Calculated properties

With rev-vdW-DF2, we obtain for the dissociation of adsorbed CoH(PF₃)₄ into adsorbed Co(PF₃)₄ and H on CH₃-precovered Co/Si-terminated CoSi(100) (5.1 CH₃/nm²) (1.56 nm² cell) (remark: the barrier may be too high, as the path starts above the reactants' lowest state) a r(Co···H) of the scissile bond in the transition structure of 2.10 Å, an abs(ν_imag) at the TS, rigid slab of 46 cm⁻¹, a net QTAIM charge on the adsorbate in the transition state of -0.60 e and a ZPE correction to Ea,fwd of -0.13 eV.